DFT results

With r2SCAN, we obtain for an Al₃BO₆(101) slab (Pnma) an ionization potential (IP) of 6.97 eV.
With r2SCAN, we obtain for a Lu₂Si₃O₃N₄(101) slab (P4̄2₁m) an ionization potential (IP) of 4.89 eV.
Calculations on a Sr₆Zr₂SnO₁₀S₂(100) slab (P1̄) with r2SCAN yield an ionization potential (IP) of 5.13 eV.
Calculations on the (010) surface of BaSi2O2N2 (P21/c) with r2SCAN yield an ionization potential (IP) of 2.76 eV.
With r2SCAN+U, we obtain for a nickel selenate(112) slab (Cmcm) an ionization potential (IP) of 8.04 eV.
With r2SCAN, we obtain for a Rb₂HgH₄(110) slab (Cmcm) an ionization potential (IP) of 3.97 eV.
Calculations on an Ag₂SnTe₂Se(100) slab (Cmc2₁) with r2SCAN+rVV10 yield an ionization potential (IP) of 5.06 eV.
With r2SCAN+rVV10, we obtain for a Cu₂HgGeTe₂Se₂(100) slab (C2) an ionization potential (IP) of 4.86 eV.